Compound	Space group	System	Functional	Result
Ca3Fe2Zr2SiO12	I41/acd	-	r2SCAN+U	magnetization M 0.00 μB/atom
Ni4Al	I4/m	compare: mixture	LDA	V_LDA 10.46 Å³/atom; LDA-calculated formation enthalpy ΔH_f at 0 K -0.351 eV atom⁻¹; LDA max. site moment 0.00 μB
Ac2O3	P-3m1, trigonal	temperature: 300	Boltzmann equation in PET-MAD, on a structure that the potential relaxed and DFT didn't	fractional contribution of the wave-like channel to κ_ph at T = 300 K from the BTE using a machine-learning potential (MLP) 2.59 %; relative contribution of four-phonon processes to the scattering of heat-carrying modes at 300 K, from the Boltzmann transport equation with a machine-learned potential 12.7 %; phonon mean free path at 50% cumulative lattice thermal conductivity at 300 K (BTE, machine-learning potential) 22.6 nm; BTE-calculated a-axis lattice thermal conductivity κ_L at T = 300 K using a machine learning potential (MLP) 6.52 W/mK; lattice thermal conductivity κ_b at 300 K from BTE calculations with an ML potential 6.52 W/mK; c-axis phonon thermal conductivity κ_ph at T = 300 K (Boltzmann transport equation, MLFF) 4.57 W/mK
ScBiTe3	R3m, rhombohedral	-	HSE06+D3	magnetization M 0.00 μB/atom
TaCrO4	P2/c, monoclinic	-	r2SCAN+U	ρ_calc 7.69 g/cm3; energy relative to the most stable decomposition products -26 meV atom⁻¹
Na2HgPb	Cmcm	-	r2SCAN	ratio of the second-largest to the largest principal plasma energy 0.98; solar absorptance α_s (flat surface) 39 %; T_vis (daylight, 10 nm thick film) 28 %; −ε_1/ε_2 at 633 nm 0.51; 633 nm reflectivity 66 %; absolute reflectance anisotropy between polarizations at 633 nm 23 points
W2Cu3O9	Pnma, orthorhombic	-	r2SCAN+U	magnetization M 0.00 μB/atom
Pd3Cs2Se4	Fmmm, orthorhombic	-	r2SCAN+rVV10	ρ_calc 5.89 g/cm3; energy relative to the most stable decomposition products -77 meV atom⁻¹; cohesive energy of the solid 3.71 eV atom⁻¹
chalcopyrite CuBSe2	-	-	r2SCAN, of the electrons alone, at long wavelengths	birefringence magnitude 0.023; refractive index (RI) 2.972
BaSr3O4	Cmmm	-	r2SCAN	ρ_calc 5.29 g/cm3; energy relative to the most stable decomposition products 26 meV atom⁻¹; cohesive energy of the solid 5.24 eV atom⁻¹
Ta3SiC2	P6_3/mmc, hexagonal	-	r2SCAN	V/N 12.8 Å³/atom
Ga2Ti3N	P4_132, cubic	-	HSE06	calculated band gap E_g 0.00 eV
ordered GeTe0.5S0.5	Pm, monoclinic	-	r2SCAN+rVV10	bulk modulus 25 GPa
Ti6Sr2O11N2	Cm, monoclinic	-	r2SCANh	high-frequency dielectric constant ε_∞ 5.31; lowest optical phonon frequency ω_opt(Γ) 73 cm⁻¹; highest zone-centre vibrational frequency including the LO shift 936 cm⁻¹
Hf3C2N	Immm, orthorhombic	-	r2SCAN	line resistivity at 8 nm linewidth and 300 K (square cross-section, r2SCAN) 18.5 μΩ cm
Mg2Te3O8	C2/c	-	r2SCAN	κ_lat along the a axis at 300 K from the phonon Boltzmann equation in r2SCAN 3.38 W/mK; lattice thermal conductivity along the b axis at 300 K (BTE, r2SCAN) 2.79 W/mK; lattice thermal conductivity along [001] at 300 K obtained by solving the BTE with r2SCAN force constants 3.65 W/mK; Λ_50 at 300 K (phonon BTE, r2SCAN) 30.2 nm; κ_L (avg., isotopically pure, 300 K, r2SCAN-BTE) 3.25 W/mK; four-phonon scattering fraction for heat-carrying modes at 300 K from the Boltzmann transport equation with r2SCAN 6.8 %
Al2TaHf3C2	P3m1, trigonal	-	r2SCAN	E_f -0.72 eV atom⁻¹
CdK4As2	R-3m, rhombohedral	-	r2SCAN	calculated E_g^dir 1.06 eV
Pb7Hg4Ba3	C2/m, monoclinic	-	r2SCAN	phonon-limited resistivity at 300 K along the most conductive direction (r2SCAN) 132.16 μΩ cm
VSc3O6	R-3, rhombohedral	-	r2SCAN	ρ_calc 4.08 g/cm3; energy relative to the most stable decomposition products 10 meV atom⁻¹; cohesive energy of the solid 6.93 eV atom⁻¹
Li4Ni3Fe(PO4)4	Pm	-	r2SCAN+U	ρ_calc 3.81 g/cm3; energy relative to the most stable decomposition products 2 meV atom⁻¹
zircon-type VYO4	-	-	TASK	calculated energy difference ΔE_g between the smallest direct and fundamental band gaps in TASK 0.00 eV
ordered Mg0.5Cd0.5Se	Pna2_1, orthorhombic	temperature: 900, bands: hse06, carriers: electrons, doping: 19	AMSET without the carriers' screening of phonons (r2SCAN's bands fitted to HSE06's, with spin-orbit coupling)	n-type carrier mobility at 900 K computed with AMSET 43 cm²/(V s); AMSET electron mobility along the second-best axis at 900 K 42 cm²/(V s); fraction of electron scattering due to polar phonons in the pure crystal at 900 K 96 %; inverse electron lifetime due to polar phonons in the impurity-free crystal at 900 K 192.5 per ps; AMSET carrier mobility at an n-type doping level of 10¹⁹ cm⁻³ and T = 900 K 37 cm²/(V s); AMSET n-type conductivity at 900 K for n = 10¹⁹ cm⁻³ 59 S/cm
GaAgTeSe	Cc, monoclinic	-	r2SCAN's bands fitted to HSE06's (with spin-orbit coupling)	band-gap energy of the bands employed, from HSE06 with spin-orbit coupling (SOC) 1.20 eV
Al2ZnGeN4	Pmn2_1, orthorhombic	(120) face	r2SCAN+rVV10	E_surf 2.34 J m⁻²
Li2ZnGeO4	Pc	-	r2SCAN	hydrostatic piezoelectric charge coefficient 0.5 pC/N; largest shear piezoelectric strain constant 11.9 pC/N; maximum thickness-shear mode (TSM) coupling k² 10.3 %
AlHf3C2 MAX phase	-	-	r2SCAN	ratio of the second-largest to the largest principal plasma energy 1; solar absorptance α_s (flat surface) 49 %; T_vis (daylight, 10 nm thick film) 28 %; −ε_1/ε_2 at 633 nm 0.00; 633 nm reflectivity 46 %; absolute reflectance anisotropy between polarizations at 633 nm 11 points
tetragonal CsN3	I4/mcm	-	r2SCAN	magnetization M 0.00 μB/atom
InYN2	Pmma, orthorhombic	-	r2SCAN	V/N 15.9 Å³/atom
chalcopyrite BeSnAs2	I-42d	temperature: 300, mass of: Be, mass: 24.3	Boltzmann equation in r2SCAN, with Be's mass set to 24.3	off-diagonal share of the phonon thermal conductivity at 300 K from r2SCAN Boltzmann transport with one atomic species assigned a different mass 0.52 %; four-phonon contribution to the total scattering rate of heat-carrying phonons at 300 K with one element's mass modified (BTE, r2SCAN) 7.7 %; phonon MFP at 50% κ_L accumulation at 300 K from the r2SCAN BTE with the atomic mass of one element modified 220.6 nm; a-axis lattice thermal conductivity κ_lat at 300 K with mass substitution on one element (r2SCAN, phonon BTE) 24.21 W/mK; phonon thermal conductivity along the b axis at T = 300 K from r²SCAN Boltzmann transport calculations with the mass of one atomic species modified 24.21 W/mK; lattice thermal conductivity along the c axis at 300 K (BTE, r2SCAN, one element's mass modified) 21.72 W/mK
Ni6SbTe2	I-4m2, tetragonal	-	r2SCAN+rVV10	E_f -0.07 eV atom⁻¹
Ga5As3Se3	Pmm2	-	HSE06	lattice thermal conductivity κ_a at 300 K (Boltzmann transport, HSE06 hybrid functional) 14.39 W/mK; lattice contribution to the thermal conductivity along b at 300 K (Boltzmann transport, HSE06 hybrid functional) 6.03 W/mK; component of the lattice thermal conductivity tensor along c at 300 K (DFT-HSE06, BTE) 8.91 W/mK; phonon MFP at 50% of cumulative κ_L at 300 K from the HSE06 Boltzmann transport equation 107.5 nm; HSE06-BTE average κ_lat at 300 K with no isotope scattering 10.07 W/mK; proportion of heat-carrying phonon scattering due to 4-phonon interactions at 300 K (Peierls-Boltzmann equation, HSE06 hybrid functional) 16.0 %